Simulation summary

| formula | space group | case | functional | remark | result |
|---|---|---|---|---|---|
| reaction Al(CH3)2Cl* → Al(CH3)2* + Cl* on Al-terminated γ-TiAl(110) precovered with 17.5 Al per nm² | - | 1.37 nm² cell | harmonic transition-state theory on r2SCAN+rVV10//rev-vdW-DF2 | the same calculation in rev-vdW-DF2 missed its lab check on clean surfaces' barriers; the slab's lower magnetic state isn't used; may be too fast, as any rise to the separated fragments isn't counted | log10 γ at 300 °C, γ = reaction probability per gas-surface collision 0.0 |
| pristine molybdenum (110) substrate | - | surface Mo atom (bonded to 10 Mo, and to 2 C of the adsorbate; level with the adsorbate-free surface's top heavy atom; one of 2 alike) beside intact adsorbed MgCp2, coverage 0.89 per nm² | PBEsol ΔSCF on r2SCAN+rVV10 geometries | its lab check passed, but had no case like this; partly dissociated, with a bond stretched by over 18% | binding energy of the Mo 3d5/2 photoemission line (zero at the Fermi level, calibrated using one measured line) 227.63 eV; Mo 3d5/2 binding energy shift relative to the substrate peak -0.27 eV |
| amorphous In-Zn-O with In:Zn = 1:5 | - | O atom (bonded to 3 Zn; to 4 Zn without the defect; 3.88 Å from the defect) at an O vacancy (charge +2; the missing O was bonded to 4 Zn; nearest metals Zn at 1.7 Å, Zn at 2.4 Å, Zn at 2.7 Å, Zn at 2.9 Å and In at 3.1 Å) | LAK on r2SCAN geometries | such values missed their lab check; a learned potential made the glass; includes a lasting rearrangement of the glass | ¹⁷O quadrupole coupling constant (C_Q) 3.28 MHz |
| an extra Nb atom in amorphous Si3N4 | - | mean over cells' lowest sites | PBEsol on r2SCAN geometries | not checked against measurements; a learned potential made the glass; the guest binds to a flaw of the glass in some cells; this method may prefer other sites; inside a band | (4+/3+) thermodynamic transition level above the valence band edge -0.25 eV |
| fluorite CaF2 | - | O_{F}-F_{i} pair, in its lowest form at each charge | HSE06 | not checked against measurements | relaxation volume in charge state -1 with the Fermi level at the valence band maximum 11.1 Å³; relaxation volume in charge state -1 with the Fermi level at the conduction band minimum -1.0 Å³ |
| hydroxylated In2O3 (bixbyite) (111), 3.4 bridging OH/nm^2 | - | reaction O-H* + ZrCp(NMe2)3 → O-Zr(C5H5)(NMe2)2* + HNMe2 (first ligand exchange), 1.78 nm² cell | r2SCAN+rVV10 | - | change in activation energy on including ZPE, with the adsorbed state as the initial state -0.08 eV; ZPE correction to the transition state energy, referenced to the separated reactants -0.02 eV; change in zero-point energy on adsorption, before reaction 0.06 eV; ΔE_ZPE of the overall reaction, from separated reactants to separated products 0.04 eV |
| solid Fe(C8H18N3)2(tmeda) (C8H18N3 has SMILES CC(C)(C)N=N[N-]C(C)(C)C) | - | molecular crystal, space group C2/c, 2 formula units per primitive cell | rev-vdW-DF2 | this method missed its lab check on differences between like compounds; this functional's sublimation energies depend on the pseudopotentials | magnitude of the static lattice energy (vibrations neglected) 140.9 kJ/mol; subl. enthalpy (298 K, ΔE_static − 2RT approximation) 136.0 kJ/mol; negative of the intermolecular lattice energy 149.5 kJ/mol; molecular relaxation energy (gas-phase minimum minus isolated molecule at its crystal geometry) -8.6 kJ/mol |
| amorphous In-Ga-Zn oxide (In:Ga:Zn = 1:4:1) | - | O atom (neighbours Ga at 1.88 Å (which has 4 O), Ga at 1.92 Å (4 O), Ga at 1.95 Å (5 O); 2.45 Å from the defect) at an O vacancy holding one H (charge -1; as H on metal; the missing O was bonded to 2 Ga and 1 Zn; nearest metals Ga at 1.3 Å, Ga at 1.7 Å, Zn at 2.1 Å, Ga at 3.0 Å and Ga at 3.5 Å) | HSE06 ΔSCF on r2SCAN geometries | not checked against measurements; a learned potential made the glass; metals trap two of the electrons, and in HSE06 such forms are almost never as stable as charge +1; without the cell's charged background, about 0.2 eV higher per unit of positive charge | O 1s core-level binding energy shift relative to the O average in the defect-free film 0.66 eV |
| bare In0.5Ga0.5As(110) | - | etch step CHF3(g) → CHF2 (on 1 As) + F (on 1 Ga) (CHF3 breaking its C-F bond), 1.46 nm² cell | rev-vdW-DF2//r2SCAN+rVV10 | not checked against measurements; the alloy is an ordered stand-in | pre-reaction adsorption energy (negative = favorable) -0.23 eV; reaction energy ΔE_r (product relative to isolated reactants) -0.65 eV |
| gas-phase formation of SiH2(OCH3)2 and SiH3OCH3 from SiH(OCH3)3 and SiH4 via ligand exchange | - | - | PBE0-D3(BJ)//ωB97X-D3(BJ) | not checked against measurements | enthalpy of reaction at 298 K 35.5 kJ/mol |
| bare monoclinic HfO2(-111) | - | F atom (in F4W; bonded to W, and to Hf of the surface; F-W 2.25 Å, F-surface Hf 2.06 Å) of the adsorbed product of the step WF5* → WF4* + F* (earlier: WF6 dissociates at its bond to F), coverage 0.76 per nm² | r2SCAN+rVV10 | the product may have lower forms | height h above the top non-H atom of the adsorbate-free slab 0.7 Å |
| N on O's site with added H near the interface of amorphous Al2O3 on amorphous InGaZn4O7 | - | 6.4 Å into the amorphous InGaZn4O7 from interface 1 | TASK | one site in one model; the glass itself may hold the carrier; includes a wider rearrangement of the stack; an unsure charge correction; the same calculation in HSE06 missed its lab check | E(+6/+5) − E_V, with E_V of amorphous InGaZn4O7 0.40 eV; E(+6/+3) − E_V, with E_V of amorphous InGaZn4O7 0.16 eV |
| amorphous Ta2O5 surface at a coverage of 4.7 OH per nm² | - | O atom (in C4H13N2OTi; bonded to H and Ti; donating an H bond to O) of the adsorbed product of the step O-Ti(NMe2)3* + H2O → O-Ti(NMe2)2(OH)* + HNMe2 (earlier: Ti(NMe2)4 binds at O-H and loses NMe2 as HNMe2), coverage 0.79 per nm² | r2SCAN on r2SCAN+rVV10 geometries | one small patch, and a learned potential made the glass; the surface is metastable, as it has a lower form; the product may have lower forms | Bader charge on O in the ground state -1.23 e; Bader atomic charge q(O) in the core-hole final state, hole charge counted -0.78 e; Bader electrons gained by the adsorbate upon core-hole creation (overestimates the charge transfer) 0.25 |
| pristine (111) facet of Ir | - | ordered monolayer of the phosphonic acid C11H26NO3P (R-PO(OH)2 → RPO3H* + ½ H2, R = 11-aminoundecyl), 5.24 molecules per nm², 1 per cell | r2SCAN+rVV10 on rev-vdW-DF2 geometries | not checked against measurements; a thicker slab probably binds a little more strongly | ΔE_rxn per molecule (vs uncoated surface + gas, negative if favourable) -2.41 eV |
| TiC | #225 | Pd solute, rich limits set by the pure elements or spontaneous vacancies, ignoring other compounds | optB86b-vdW on r2SCAN geometries | not checked against measurements | equilibrium interstitial diffusion activation energy Q in the Ti-rich limit, measured from its lowest-energy site 5.86 eV; equilibrium interstitial diffusion activation energy Q in the C-rich limit, measured from its lowest-energy site 6.40 eV |
| cubic GaP | - | Cu_{Ga} center, charge -1, spin 1/2, about C1 symmetry, nucleus: P with 4 Ga at 2.36 to 2.38 Å, 5.89 Å from the atom with the most spin, mean of 2 alike | DD-PBE0 on HSE06 geometries | the isotropic part lacks core polarization | ³¹P Fermi contact hyperfine constant 20.8 MHz; anisotropic part of the ³¹P hyperfine tensor, (A∥ − a_iso)/2 10.9 MHz |
| alpha-Al2O3 | - | Zn_{Al}-H_{i} pair, charge +1, spin 1/2, about C1 symmetry, nucleus: Al with 6 O at 1.82 to 1.98 Å, 1.89 Å from the atom with the most spin | DD-PBE0 on HSE06 geometries | the isotropic part lacks core polarization | isotropic component of the aluminum-27 hyperfine interaction -24.9 MHz; b(²⁷Al) = (A_∥ − A_iso)/2 1.08 MHz |
| CdMg3Te4 | #215 | Co_{i} center, an ordered alloy | HSE06 | a lower state may be missing; this method missed its lab check on levels | ZPL energy for electron capture by the +2 charge state 2.05 eV; lattice reorganization energy λ (e⁻ capture, initial q = +2) 0.31 eV; mean phonon energy E_ph for capture of an electron by the +2 charge state 22 meV; Huang–Rhys factor S (lower bound, electron capture, q = +2) 14.2; classical barrier for nonradiative electron capture in the +2 charge state 2.42 eV; E_em (radiative e⁻ capture, initial charge +2) 1.74 eV |
| bare Ge(001) slab with the (2×1) reconstruction | - | band of the Ge-H stretch of GeH bonded to three Ge (one mode per cell) at the reacting site after the step PH3(g) → PH2* + H* (at the two atoms of one dimer (bare Ge and bare Ge)), 2.6 nm² cell | rev-vdW-DF2 | the product may have lower forms | ω_harm 1955 cm^-1 |
| AlN(10-10) (clean surface) | - | surface Al atom (bonded to 3 N, and to O of the adsorbate; level with the adsorbate-free surface's top heavy atom; Al-N 1.87 to 1.90 Å, Al-adsorbate O 1.88 Å; one of 3 alike) beside intact adsorbed Mo(CO)6, coverage 1.08 per nm² | r2SCAN ΔSCF on r2SCAN+rVV10 geometries | its lab check passed, but had no case like this; its calibration, in a metal, may not carry over; a bond of the surface opens | Al 2p3/2 core-level binding energy (CLBE, from the surface's pre-adsorption vacuum level, aligned to one measured peak) 78.87 eV |
| ZrSiO4 | #141 | V_{Si} center, net spin 1 μB at charge -1 and 0 μB at charge -2, in a metastable form at charge -2 | HISS + one-dimensional multiphonon theory with HSE06 coupling | one charge is never the lowest (negative U); one vibration describes it poorly; the repulsion is overstated; depends on where the coupling is taken; such values missed their lab check badly, and real capture can be far faster | direct non-radiative multiphonon capture cross-section for electrons at 300 K, defect initially in charge state -1 1.3e-20 cm² |
| quartz (SiO2) | #154 | S_{O}-V_{O} pair, charge -1, spin 1/2, about C1 symmetry | DD-PBE0 on HSE06 geometries | a lower, rearranged state exists | total spin population on the O atoms 0.29 electrons; total spin population on the S atoms 0.03 electrons; total spin population on the Si atoms 0.68 electrons |
| amorphous In-Ga oxide (In:Ga = 1:5) | - | Ga atom (bonded to 4 O; 3.96 Å from the defect) at an O vacancy (charge +2; the missing O was bonded to 3 Ga; nearest metals Ga at 2.1 Å, Ga at 2.3 Å, Ga at 2.7 Å, Ga at 2.7 Å and Ga at 3.8 Å) | r2SCAN | not checked against measurements; a learned potential made the glass; without the cell's charged background, about 0.2 eV higher per unit of positive charge; with the core hole its sign may differ | initial-state Ga 1s binding energy relative to the average for gallium in the defect-free film 0.47 eV; initial-state ΔBE(Ga 1s) vs. the same atom without the defect 0.34 eV |
| amorphous Ga-Zn-O with Ga:Zn = 5:1 | - | O atom (neighbours Ga at 1.85 Å (which has 4 O), Ga at 2.02 Å (4 O), Ga at 2.06 Å (5 O), Ga at 2.13 Å (6 O)), defect-free, quenched sample 8, 1 eV broadening, energy scale calibrated to ZnO's measured peak | LAK with a full core hole on r2SCAN geometries | not checked against measurements; a learned potential made the glass | σ_peak (O K-edge absorption, 1st of 3 peaks) 1.36 Mb; oxygen K-edge photoabsorption cross section at peak 2 of 3 1.03 Mb; maximum cross-section of the 3rd of 3 peaks in the O K-edge absorption spectrum 0.55 Mb |